DFT results

HSE06 on r²SCAN+rVV10 geometries gives an α-In2Se3-type In2SSe2 monolayer ordered S-In-Se-In-Se upward (relative to polar (tetrahedral site at bottom), AbCaB stacking with both metal sites octahedral and the middle anion centred, polar lattice) (remark: not checked against measurements; rough at this method's coarser settings) an energy relative to the polar form of 131.92 meV per 5-atom cell.
r²SCAN+rVV10 gives an α-In2Se3-type monolayer of GaInSe2Te (Se-Ga-Te-In-Se from the bottom) (the polar form is the one with its fourfold metal below, in a form with sixfold metals and the middle anion centred (AbCaB), on its own relaxed lattice) (remark: not checked against measurements; rough, as the gap is nearly or fully closed; the gap closes away from the polar form, so it's sensitive to the k-mesh) an energy relative to the polar form of 213.77 meV per 5-atom cell.
r²SCAN gives 1L Ga2S2Se (α-In2Se3 prototype, bottom→top S-Ga-Se-Ga-S) (in a form with both metals fourfold, on its own relaxed lattice) (remark: not checked against measurements) an energy relative to the polar form of 47.75 meV per 5-atom cell.
GGA-PBEsol gives an α-In2Se3-type Al2SSe2 monolayer ordered S-Al-Se-Al-Se upward (reference: polar form with bottom tetrahedral metal, AbCaB configuration with both cations octahedral and the middle anion centred, at its own equilibrium lattice constant) (remark: not checked against measurements) an energy relative to the polar form of 6.36 meV per 5-atom cell.